| Compound | System | Method | Remark | Thermodynamically stable charge state with the Fermi level at the Si valence band maximum [e] | q(EF = EC), Si [e] |
|---|---|---|---|---|---|
| H_i in the interfacial region of SiO2 on Si(110) | Δz = 0.0 Å into Si from interface 2, 1 O bonded in the +1 state, 1 Si in the -1 state | TASK | one site in one model; shallow levels aren't counted; its depth differs with its charge | 1 | -1 |
| a Si vacancy near the interface of Si3N4 on Si(001) | 3.8 Å into the Si from interface 1 | HSE06 hybrid DFT | one site in one model; shallow levels aren't counted; the defect moves or rebonds away from this site; includes a wider rearrangement of the stack; the carrier is trapped on other atoms nearby | 2 | -2 |
| HfO2 on SiO2 on Si(110) | Si dangling bond (backed by three Si, a centre of the Pb family) near the interface, 0.8 Å beneath the top (110) surface of Si in contact with SiO2, interface 1 | TASK | one site in one model; shallow levels aren't counted | 0.00 | -1 |
| fluorine–oxygen-vacancy complex in the vicinity of the Si(001)–Si4O5N2 interface | 0.3 Å into the a-Si4O5N2 from interface 1 | TASK | one site in one model; shallow levels aren't counted | 0.00 | -1 |
| a Si dangling bond (backed by two Si and one O) near the interface of Al2O3 on Si(001) | 0.6 Å into the Si from interface 2, the lower (001) face of Si against Al2O3 | r2SCAN meta-GGA | one site in one model; shallow levels aren't counted | 0.00 | -1 |